With r2SCAN molecular dynamics, we obtain for the recoil ejection of O from the surface of initially bare Cu(111), then modified (added O: 9.1 per nm²) (kick along the outward normal to the O atom, which has 3 O-Cu bonds to the surface and is outermost, 0.66 nm² cell at 0 K) (remark: this method missed its lab check on differences between elements' cohesive energies) a min. recoil energy required for ejection of 6.74 eV and a ratio of threshold recoil energy to frozen-atom removal energy of 1.06.
Calculations on the recoil ejection of B from the surface of freestanding monolayer h-BN (θ = 25° from the outward normal, φ random over open azimuths, highest atom B with 3 B-N surface bonds, 4.06 nm² cell, T = 0 K) with r2SCAN molecular dynamics yield a min. recoil energy required for ejection of 20.7 eV and a ratio of threshold recoil energy to frozen-atom removal energy of 1.22.
With r2SCAN molecular dynamics, we obtain for the recoil ejection of Si(NH2)2 from the surface of reconstructed a-Si<sub>3</sub>N<sub>4</sub> surface with NH<sub>2</sub> and NH groups, further modified with 1.7 HF per nm² (surface-normal impulse toward the vacuum on all of Si(NH<sub>2</sub>)<sub>2</sub>, linked to the slab by 2 Si–N bonds, its Si located 1.98 Å below the uppermost atom, 1.16 nm² cell at 0 K) (remark: not checked against measurements; may be off, as the trajectory didn't conserve energy well; a learned potential made the glass; the threshold for a recoil of one of its atoms alone could be quite different) a min. recoil energy required for ejection of 13.5 eV and a ratio of threshold recoil energy to frozen-atom removal energy of 1.53.
Calculations on the recoil ejection of O from the surface of clean Al(100) + 0.8 O/nm² (outermost O atom with 3 O-Al bonds to the surface, recoil along the outward surface normal, 1.27 nm² cell, 0 K) with r2SCAN molecular dynamics (remark: this method missed its lab check on differences between elements' cohesive energies) yield a min. recoil energy required for ejection of 8.80 eV and a ratio of threshold recoil energy to frozen-atom removal energy of 1.18.
Calculations on the recoil ejection of TiH from the surface of initially clean TiN(100) surface with H added to a coverage of 1.4 × 10¹⁴ cm⁻² (surface-normal impulse toward the vacuum on all of TiH, linked to the slab by 5 Ti–N bonds, its Ti located 1.75 Å below the uppermost atom, 0.71 nm² cell at 0 K) with r2SCAN molecular dynamics (remark: not checked against measurements) yield a min. recoil energy required for ejection of 8.72 eV and a ratio of threshold recoil energy to frozen-atom removal energy of 1.02.
Calculations on the recoil ejection of Hf from the surface of aminated monoclinic HfO<sub>2</sub> (001) carrying 3.8 μ-NH<sub>2</sub> per nm² plus 3.8 μ-OH per nm² (outward kick perpendicular to the surface on the Hf atom (5 Hf-O plus 1 Hf-N surface bonds, 2.15 Å below the top atom), 1.06 nm² supercell at 0 K) with r2SCAN molecular dynamics (remark: not checked against measurements; may be off, as the trajectory didn't conserve energy well; it passes close to another atom) yield a threshold recoil energy for ejection of Hf as HfO(NH<sub>2</sub>)(OH) of 12.0 eV.
With r2SCAN molecular dynamics, we obtain for the recoil ejection of MoCl from the surface of initially bare Mo(100), then modified (added Cl: 5.1 per nm²) (kick along the outward normal to the group MoCl as a whole with ligands that it shared with its neighbours, which has 9 Mo-Mo and 1 Cl-Mo bonds to the surface and whose Mo lies 2.12 Å below the highest atom, 0.79 nm² cell at 0 K) (remark: this method missed its lab check on differences between elements' cohesive energies; the threshold for a recoil of one of its atoms alone could be quite different) a min. recoil energy required for ejection of 7.97 eV and a ratio of threshold recoil energy to frozen-atom removal energy of 1.06.
Calculations on the recoil ejection of AlF from the surface of AlN(0001) carrying 3 F per 4 outermost Al (surface-normal impulse toward the vacuum on all of AlF, linked to the slab by 3 Al–N bonds, its Al located 1.67 Å below the uppermost atom, 1.00 nm² cell at 0 K) with r2SCAN molecular dynamics (remark: not checked against measurements; the threshold for a recoil of one of its atoms alone could be quite different) yield a min. recoil energy required for ejection of 13.0 eV and a ratio of threshold recoil energy to frozen-atom removal energy of 1.37.
Calculations on the recoil ejection of O from the surface of initially bare cubic TaN(100), then modified (added O: 10.4 per nm²) (kick along the outward normal to the O atom, which has 2 O-Ta bonds to the surface and is outermost, 0.77 nm² cell at 0 K) with r2SCAN molecular dynamics (remark: not checked against measurements) yield a min. recoil energy required for ejection of 9.36 eV and a ratio of threshold recoil energy to frozen-atom removal energy of 1.07.
Calculations on the recoil ejection of SiBr from the surface of H-terminated Si(100)-(2×1) (initially one H per dimer atom) with 0.8 H atoms per nm² replaced by Br (outward momentum normal to the surface imparted to the entire SiBr moiety, attached via 3 Si–Si bonds with its Si lying 2.08 Å beneath the topmost atom, 1.18 nm² simulation cell, 0 K) with r2SCAN molecular dynamics (remark: this method missed its lab check on differences between elements' cohesive energies; a weaker kick already tears the group apart; the threshold for a recoil of one of its atoms alone could be quite different) yield a threshold recoil energy (at which the Si leaves as Si) of 18.5 eV.
With r2SCAN molecular dynamics, we obtain for the recoil ejection of GeF from the surface of fluorinated rutile GeO2(110), with 5.6 terminal F and 5.6 bridging F per nm² (outward-normal kick to the whole GeF group incl. shared ligands, 4 Ge-O, 1 Ge-F and 1 F-Ge bonds to the surface, Ge 1.96 Å below the highest atom, 1.07 nm² cell, 0 K) (remark: not checked against measurements; it passes close to another atom; the threshold for a recoil of one of its atoms alone could be quite different) a threshold recoil energy for ejection of Ge as GeF<sub>2</sub> of 17.6 eV.
Calculations on the recoil ejection of Mg from the surface of fluorinated MgO(111), with 13.1 bridging F per nm² (outward kick perpendicular to the surface on the Mg atom (3 Mg-O plus 3 Mg-F surface bonds, 0.96 Å below the top atom), 0.91 nm² supercell at 0 K) with r2SCAN molecular dynamics (remark: not checked against measurements; it probably has to squeeze past another atom) yield a min. recoil energy required for ejection of 16.0 eV and a ratio of threshold recoil energy to frozen-atom removal energy of 1.26.
Calculations on the recoil ejection of RuH from the surface of Ru(0001), with a full layer of H in fcc hollows (kick along the outward normal to the group RuH as a whole with ligands that it shared with its neighbours, which has 9 Ru-Ru, 2 Ru-H and 2 H-Ru bonds to the surface and whose Ru lies 1.04 Å below the highest atom, 1.01 nm² cell at 0 K) with r2SCAN molecular dynamics (remark: this method missed its lab check on differences between elements' cohesive energies; it probably has to squeeze past another atom) yield a threshold recoil energy (at which the Ru leaves as Ru) of 8.41 eV.
With r2SCAN molecular dynamics, we obtain for the recoil ejection of O from the surface of SiO<sub>2</sub>(101) (α-cristobalite) with OCH<sub>3</sub> at 4.9 per nm² (O atom 3.31 Å below the topmost atom, with 2 O-Si bonds to the surface, recoil along the outward surface normal, 1.63 nm² cell, 0 K) (remark: not checked against measurements) a min. recoil energy required for ejection of 11.7 eV and a ratio of threshold recoil energy to frozen-atom removal energy of 1.23.
Calculations on the recoil ejection of AlF from the surface of fluorinated α-Al2O3(0001), with 15.3 bridging F per nm², then modified (O replaced by 2 F: 2.9 per nm²) (kick along the outward normal to the group AlF as a whole, which has 5 Al-F bonds to the surface and whose Al lies 1.35 Å below the highest atom, 1.37 nm² cell at 0 K) with r2SCAN molecular dynamics (remark: not checked against measurements; may be off, as the trajectory didn't conserve energy well; the threshold for a recoil of one of its atoms alone could be quite different) yield a threshold recoil energy for ejection of Al as AlF<sub>3</sub> of 6.66 eV.
With r2SCAN molecular dynamics, we obtain for the recoil ejection of GaF from the surface of rearranged form of amorphous InGaZnO4 with OH, then modified (added HF: 0.9 per nm²) (kick along the outward normal to the group GaF as a whole, which has 4 Ga-O bonds to the surface and whose Ga lies 1.70 Å below the highest atom, 1.16 nm² cell at 0 K) (remark: not checked against measurements; a learned potential made the glass; the threshold for a recoil of one of its atoms alone could be quite different) a threshold recoil energy for ejection of Ga as GaFO(OH) of 13.6 eV.
With r2SCAN molecular dynamics, we obtain for the recoil ejection of Co from the surface of bare Co(0001) surface (momentum imparted at polar angle 50° from the outward normal, azimuth random among open directions, to the outermost Co (9 Co–Co bonds to the surface), cell area 0.63 nm², T = 0 K) (remark: this method missed its lab check on differences between elements' cohesive energies; it probably has to squeeze past another atom; a weaker kick sends it skimming sideways, and might free it in the end) a min. recoil energy required for ejection of 8.29 eV and a ratio of threshold recoil energy to frozen-atom removal energy of 1.39.
With r2SCAN molecular dynamics, we obtain for the recoil ejection of Si from the surface of 4H-SiC(000-1):H, one H per outermost C atom (Si atom 1.70 Å below the topmost atom, with 4 Si-C bonds to the surface, recoil along the outward surface normal, 0.98 nm² cell, 0 K) (remark: not checked against measurements) a min. recoil energy required for ejection of 17.3 eV and a ratio of threshold recoil energy to frozen-atom removal energy of 1.31.
Calculations on the recoil ejection of Mo from the surface of 1L MoS<sub>2</sub> with 1.4 F_S substitutions per nm² (outward kick perpendicular to the surface on the Mo atom (5 Mo-S plus 1 Mo-F surface bonds, 1.58 Å below the top atom), 1.40 nm² supercell at 0 K) with r2SCAN molecular dynamics (remark: not checked against measurements; it probably has to squeeze past another atom) yield a min. recoil energy required for ejection of 17.1 eV and a ratio of threshold recoil energy to frozen-atom removal energy of 1.46.